1. elemental silicon, V_Si-Li_i, spin-polarized, total moment 2 μB at charge state +1 and 3 μB at charge state 0: HSE (remark: the spin is unsure) configuration-coordinate difference ΔQ between the q = +1 and q = 0 equilibrium geometries 2.86 amu^½ Å, maximum ionic displacement between the +1 and 0 charge states 0.68 angstrom
2. monoclinic hafnium(IV) oxide, Ir_Hf center, spin-polarized, total moment 0 μB at charge state +1 and 1 μB at charge state 0: HSE (remark: the spin is unsure) configuration-coordinate difference ΔQ between the q = +1 and q = 0 equilibrium geometries 3.94 amu^½ Å, maximum ionic displacement between the +1 and 0 charge states 0.41 angstrom